Computed values

Compound & Space group & Case & Method & Remark & Mean fluorine binding energy at interstitial sites [eV] & Volume increase of the F-filled structure relative to the unfilled host [%] & Energy above the convex hull of competing phases when fully loaded with fluorine [meV atom⁻¹] & avg. E_bind of F inserted into the host [eV] & Absolute value of the volume change per inserted fluorine atom [Å3] \\
\hline
Er6AcIr2Po2 & Imm2 & element: F & DFT-r2SCAN & 4f levels left out & 5.88 & 3.5 & 63 & 5.88 & 5.5 \\